Calculated properties

formation of the OH⁻ fragment ion from gas-phase Pt(OH)2⁻ by neutral loss of Pt(OH) | ωB97M-V//ωB97X-D3(BJ) (remark: not checked against measurements) | ΔE_diss(0 K): 4.23 eV
fragmentation of gaseous B(GeH3)Cl2⁺ to B(GeH3)Cl⁺ and a neutral Cl atom | ωB97M-V//ωB97X-D3(BJ) (remark: not checked against measurements) | ΔE_diss(0 K): 2.32 eV
gas-phase dissociation InCpMe2⁻ (rearranged) → InCpMe⁻ (rearranged) + CH3 | ωB97M-V//ωB97X-D3(BJ) (remark: not checked against measurements) | ΔE_diss(0 K): 1.27 eV
gas-phase dissociation SiMe2(OEt)⁻ → SiMe2⁻ + OEt | ωB97M-V//ωB97X-D3(BJ) (remark: not checked against measurements; a structure keeps a stray imaginary mode) | ΔE_diss(0 K): 4.29 eV
dissociation of MnI(CO)⁻ into Mn(CO) and I⁻ in the gas phase | ωB97M-V//ωB97X-D3(BJ) (remark: not checked against measurements; spin-contaminated; a ligand is only loosely held, with no true bond) | ΔE_diss(0 K): 0.92 eV
gas-phase dissociation MoCp2Br⁻ → MoCpBr + Cp⁻ | ωB97M-V//ωB97X-D3(BJ) (remark: not checked against measurements) | ΔE_diss(0 K): 3.03 eV
unimolecular decomposition of the free CrBr cation to Br + Cr⁺ | ωB97M-V//ωB97X-D3(BJ) (remark: not checked against measurements; includes a large, rough spin-orbit shift) | ΔE_diss(0 K): 1.88 eV
gas-phase reaction IF⁻ → I⁻ + F | ωB97M-V//ωB97X-D3(BJ) (remark: not checked against measurements) | ΔE_diss(0 K): 1.87 eV
gas-phase dissociation SiPh(OMe)2⁻ → Si(OMe)2 + Ph⁻ | ωB97M-V//ωB97X-D3(BJ) (remark: not checked against measurements) | ΔE_diss(0 K): 2.44 eV
gas-phase dissociation Zr(vinyl)(OMe)3⁺ → Zr(OMe)3⁺ + C2H3 | ωB97M-V//ωB97X-D3(BJ) (remark: not checked against measurements) | ΔE_diss(0 K): 1.30 eV
gas-phase dissociation AlCpH2⁺ → AlCpH⁺ + H | ωB97M-V//ωB97X-D3(BJ) (remark: not checked against measurements) | ΔE_diss(0 K): 0.40 eV
gas-phase unimolecular decomposition of the GeCl2 cation to GeCl + Cl⁺ | ωB97M-V//ωB97X-D3(BJ) (remark: not checked against measurements) | ΔE_diss(0 K): 6.92 eV